Formula, Space group, System, Theory, Bulk modulus [GPa], expt.
In3BP2As2, "Cm, no. 8", -, PET-MAD-S 1.6 (machine-learned potential), 70, -
Ag6AlSb, "Pmm2, no. 25", -, PET-OMAD-S (machine-learned potential), 96, -
Ti3Ru5RhAl3, "P4mm, no. 99", -, PET-OMat-S (machine-learned potential), 197, -
RuNiAl2, "Fm-3m, no. 225", -, DFT-PBEsol, 196, -
TaSi, Cmmm, -, DFT (r2SCAN), 188, -
CuInSn, "P3m1, no. 156", -, PET-OMat-S (machine-learned potential), 50, -
PbSnI4, "R-3m, no. 166", -, DFT (LDA), 20, -
Al3PAs2, I-4m2, -, DFT-PBEsol, 77, -
SiGe, P63/mmc, -, GFN1-xTB (tight binding), 105, -
Na2GeO2, "P212121, no. 19", on the lattice of Na2SnO2, SevenNet-l3i5+D3(BJ) (machine-learned potential), 26, -
SrPd2Ga2, "I4/mmm, no. 139", -, MACE-MPA-0 (machine-learned potential), 58, -
Pb, "Fm-3m, no. 225", -, DFT-PBE, 40, bulk modulus = 42 GPa (adiabatic)
zinc-blende InSb, F-43m, -, DFT-PBE, 38, bulk modulus = 47.4 GPa (zincblende)
Ti2NbN3, "C2/m, no. 12", -, DFT (LDA), 328, -
RuCuAl, Imma, -, PET-OMat-S (machine-learned potential), 168, -
InBNP, "P3m1, no. 156", on the lattice of GaBNP, DFT-PBE, 239, -